| Formula | Space group | Case | Functional | Remark | Result |
|---|---|---|---|---|---|
| α-quartz SiO2 | P3221 | Al on Si's site next to Zr on Si's site, charge 0, C1 symmetry | PBEsol at r2SCAN's lattice | - | average Al–O bond length over 3 bonds to the defect Al 1.735 angstrom |
| SiO2 on (1-100) 4H-SiC | - | C atom (bonded to 4 Si at 1.86 to 2.03 Å; 2.9 Å from the defect's centre; 1.0 Å into the 4H-SiC from the interface) at interstitial H (charge -1; 1.2 Å into the amorphous SiO2 from the interface) in a stack | HSE06 ΔSCF | atoms' shifts narrowly missed their lab check; one small model of the interface; its carriers may lie in a trap of the stack's own; atoms move off their sites; the H stays a proton, with its electrons on the stack's own atoms | C 1s core-level shift relative to the same atom in the defect-free structure -0.87 eV |
| La_i in amorphous NbN | - | relaxed from the largest voids, mean over sites | RPBE on r2SCAN geometries | not checked against measurements; a learned potential made the glass; an estimate, as the glass settled further at some sites | heat of solution relative to bulk La -0.11 eV |
| aqueous cleavage of the Si-Si bond of Si(NH2)3-SiH3 (a cluster model of silicon-rich nitride) by water | - | 3 further explicit waters, in pure water, an alternative to the lowest path found, associative path | ωB97M-V/C-PCM//B3LYP-D4 | this method missed its lab check | ΔG‡(25 °C, largest rise from reactants or any earlier minimum) 79.7 kJ/mol |
| β-Si3N4(0001) with OH and NH coverages of 6.0 and 6.0 nm⁻² | - | etch step (*N)2(*NH)Si(OH) + HF(g) + HF(g) → (*N)(*NH)SiF(OH) + *NH + HF(g) (HF breaking the Si-N back bond (to *N), with a second HF as the proton's relay), 1.50 nm² cell | r2SCAN+rVV10 | not checked against measurements; the surface is metastable, as it has a lower form | simultaneous adsorption energy of both reactant molecules (below zero when bound) -1.28 eV; relative energy of the separated products (separated reactants = 0) -0.15 eV; reaction energy E_rxn (separated reactants to separated products, best of the sites sampled) -0.37 eV; reaction energy from separated reactants to adsorbed products -0.74 eV |
| wurtzite-phase Al0.67Sc0.33N (0001) layer between two grounded Ti-terminated TiN (111) contacts | - | 8 cation planes thick, ordered alloy with zigzag chains of the rarer cation, rock-salt TiN strained to fit the film, single domain, with 1/3 O added for each outermost cation at its top interface, polarized toward the top interface | LDA on r2SCAN+rVV10 geometries | the same calculation in HSE06 missed its lab check; the electrode is strained by up to 5.6% | Φ_n (P pointing away from the interface) 0.46 eV; n-type Schottky barrier with polarisation pointing towards the interface 1.24 eV; hole Schottky barrier height with polarization pointing away from the interface 2.36 eV; E_F − E_V at the interface that the polarisation points towards 1.58 eV |
| aqueous cleavage of the Si-O bond of Si(OH)2-O in the ring Si(OH)2O(SiH2O) (a cluster model of strained SiO2) by HF with HCl | - | 3 further explicit waters, etchant at 1 mol/L, its parts already together, associative path | DLPNO-CCSD(T)/CBS//B3LYP-D4 plus ωB97M-V/SMD solvation | this method missed its lab check; no saddle was found, so a constrained structure stands in for it; in ωB97M-V/SMD it lies below a neighboring minimum, so is no barrier from that side | ΔG_TS2 (Si-O breaking + H transfer, T = 25 °C, relative to the free reactants) -26.2 kJ/mol |
| wurtzite AlN | P63mc | B on Al's site next to Sc on Al's site, in its lowest form at each charge | HSE06 | not checked against measurements | ΔE_f (q = 0) at a hydrostatic volume change ΔV/V_0 = -1.5% -71 meV; ΔE_f (q = 0) at a hydrostatic volume change ΔV/V_0 = +1.5% 68 meV; change in defect formation energy at -2% biaxial strain in the (001) plane for charge state 0 -66 meV; change in defect formation energy at +2% biaxial strain in the (001) plane for charge state 0 16 meV; formation energy at -1% strain under [100] uniaxial stress relative to the unstrained crystal, charge state 0, energetically most favourable orientation -20 meV; formation energy at +1% strain under [100] uniaxial stress relative to the unstrained crystal, charge state 0, energetically most favourable orientation -12 meV |
| a-In-Zn-O (cation ratio In:Zn = 2:1) | - | In atom (neighbours O at 2.05, 2.12, 2.15 and 2.22 Å; H at 1.89 Å; nearest metal In at 3.13 Å; 1.89 Å from the defect) at an O vacancy holding one H (charge +1; as H on metal; the missing O was bonded to 3 In and 1 Zn; nearest metals In at 2.0 Å, Zn at 2.2 Å, In at 2.2 Å, In at 2.7 Å and Zn at 3.3 Å) | r²SCAN | such values missed their lab check, which had only other elements; a learned potential made the glass; the sign means little, as η is near 1 | C_Q(¹¹⁵In) 151 MHz; EFG asymmetry parameter η 0.97 |
| HfO4Zr | Pc | complex formed by a substitutional Al impurity at the Hf site and a substitutional Y impurity at the Hf site, polar orthorhombic phase, Hf and Zr in alternate (001) planes, charge -1, spin 1/2, about C1 symmetry, nucleus: Zr with 7 O at 2.06 to 2.33 Å, 3.62 Å from the atom with the most spin | HSE06 | this charge is never the stable one; the isotropic part is numerically unsure by about 3 MHz; the isotropic part lacks core polarization | isotropic component of the ⁹¹Zr hyperfine tensor 2.30 MHz |
| sphalerite TeZn | - | substitutional Sb impurity at the Te site, charge -1 | r²SCAN | - | distance of the antimony atom from its nominal lattice position 0.00 angstrom |
| Rh(hfac)(CO)2* → Rh(CF3C(O)CC(CF3)O)(CO)2* + H* step on a rhodium(211) surface precovered with 4.5 silicon atoms per nm² | - | 1.78 nm² cell, hfac: hexafluoroacetylacetonate | RPBE//rev-vdW-DF2 | it binds differently on the clean surface | ΔΔE_TS (covered − clean, each vs. gas phase) 0.35 eV |
| bare α-MoO3(010) | - | ligand transfer O* + POCl3 → O-POCl2* + Cl*, which hands Cl to a top Mo atom (originally bonded to 6 O), 1.29 nm² cell | HSE06-D3(BJ)//r2SCAN+rVV10 | not checked against measurements; the slab may be too thin | reactant adsorption energy before reaction (negative means binding) -0.54 eV; reaction energy relative to the separated reactants 0.19 eV |
| hexagonal NbSi2 | P6222 | free-standing (10-11) nanofilm (thickness 1.13 nm), 29 atomic layers, both faces Si-terminated and cut 0.67 Å above the next Si layer | r²SCAN | partly reconstructed from the ideal cut | optimized spacing between atomic layers 1 and 2 counted from the top surface (negative since the layers have crossed) -0.440 angstrom; geometry-optimised interlayer separation (layers 2 and 3 from the top) 1.086 angstrom; geometry-optimised interlayer separation (layers 3 and 4 from the top) 0.436 angstrom |
| vacant oxygen site near the boundary between amorphous SiO2 and the (010) face of β-phase Ga2O3 | - | 5.3 Å into the β-Ga2O3 from interface 1, at a site bonded to 3 Ga, Fermi level at the VBM of β-Ga2O3, against O2 molecules | HISS | one site in one model; not checked against measurements | ΔE_f, charge state +2 -2.16 eV; ΔE_f, charge state +1 1.81 eV; ΔE_f, charge state 0 5.03 eV |
| monoclinic ZrO2 | P21/c | F on O's site next to Sc on Zr's site, charge +1, spin 1/2, on the O site with 3 Zr at a mean 2.09 Å, about C1 symmetry, nucleus: Zr with 7 O at 2.04 to 2.26 Å, 2.26 Å from the atom with the most spin | HSE06 | the isotropic part is numerically unsure by about 3 MHz; the isotropic part lacks core polarization | isotropic component of the ⁹¹Zr hyperfine tensor 8.45 MHz |
| oxygen interstitial near the interface between monoclinic HfO2(001) and amorphous SiO2 | - | 0.3 Å into the monoclinic HfO2 from interface 2, bonded to 2 O at charge +2, bonded to 2 Hf + 1 Si at charge -2 | HSE06 | one site in one model | total spin moment in charge state +2 0.00 μ_B; distance from the O atom to its nearest bonded neighbour, O, charge state +2 1.413 angstrom; IAO partial charge on O (charge state +2) 0.01 e |
| a-In-Ga-O (cation ratio In:Ga = 1:2) | - | Ga atom (bonded to 4 O; 2.47 Å from the defect) at interstitial H (charge -1; as a hydroxyl; nearest metals Ga at 2.4 Å, Ga at 2.4 Å, Ga at 2.5 Å, Ga at 2.7 Å and In at 2.9 Å) | r²SCAN | not checked against measurements; a learned potential made the glass; metals trap two of the electrons, and in HSE06 such forms are almost never as stable as charge +1; includes a lasting rearrangement of the glass; without the cell's charged background, about 0.2 eV higher per unit of positive charge; with the core hole its sign may differ | initial-state Ga 1s binding energy relative to the average for gallium in the defect-free film 0.13 eV; Ga 1s BE shift (initial state only, same atom, defective minus pristine) 0.30 eV |
| amorphous In-Ga-Zn oxide (In:Ga:Zn = 10:1:1) | - | In atom (bonded to 5 O; 3.27 Å from the defect) at interstitial H (charge +1; as a hydroxyl; nearest metals In at 2.7 Å, In at 2.7 Å, In at 2.9 Å, Zn at 3.1 Å and In at 3.1 Å) | r²SCAN | such values missed their lab check, which had only other elements; a learned potential made the glass | C_Q(¹¹⁵In) 207 MHz; EFG asymmetry parameter η 0.70 |
| adsorbate-free (100) surface of Si0.5Ge0.5 with p(2×2)-ordered tilted dimers | - | Zn atom (in C2H5Zn; bonded to C, and to Ge of the surface) of reacted ZnEt2 (split into C2H5Zn (on Ge) and C2H5 (on Si)), coverage 0.82 per nm² | r2SCAN+rVV10 | one random arrangement of the alloy; other products may be lower | length of the Zn–C bond 1.94 angstrom; interatomic distance of the Zn-Ge bond (adsorbate to substrate) 2.36 angstrom; height h above the top non-H atom of the adsorbate-free slab 1.5 angstrom |
| cleavage of the Si–C bond in Si(OH)3-CH3, a molecular model of low-k organosilicate glass, by the OH⁻ ion in water | - | 4 further explicit waters, etchant at 1 mol/L, associative path | ωB97M-V/C-PCM//B3LYP-D4 | this method missed its lab check; B3LYP-D4 and ωB97M-V disagree, so the saddle may be misplaced | ΔG‡(25 °C, largest rise from reactants or any earlier minimum) 128.0 kJ/mol; common logarithm of the transition-state theory (TST) rate per bond per second in 1 molar etchant at 25 °C -9.6 |
| In-Ga-Zn oxide (amorphous, 3:1:1 metal atomic ratio) | - | O atom (bonded to 3 In; 3.81 Å from the defect) at an O vacancy holding one H (charge +1; as H on metal; the missing O was bonded to 4 In; nearest metals In at 2.1 Å, In at 2.2 Å, In at 2.6 Å, In at 2.6 Å and In at 3.7 Å) | r²SCAN | such values missed their lab check; a learned potential made the glass | oxygen-17 quadrupolar coupling C_Q 5.49 MHz; EFG asymmetry parameter η 0.36 |
| GaN(10-10) surface with every topmost Ga capped by one OH and every topmost N by one H | - | Cl atom (bonded to Ga of the surface; accepting an H bond from O) of reacted SiMe3Cl (split into C3H10OSi (with OH from the slab, with no bond to the surface) and Cl (on Ga)), coverage 1.01 per nm² | r2SCAN ΔSCF on r2SCAN+rVV10 geometries | its lab check passed, but had no case like this; other products may be lower | Cl 2p3/2 core-level binding energy (CLBE, from the surface's pre-adsorption vacuum level, aligned to one measured peak) 203.91 eV |
| Ir at the Σ19 (116)[1-10] symmetric tilt grain boundary in bcc Mo | - | one solute atom per 0.61 nm² | r²SCAN | not checked against measurements | ΔE_seg,FS from substitutional bulk Mo, solute in as-cleaved position, negative if bound -1.23 eV |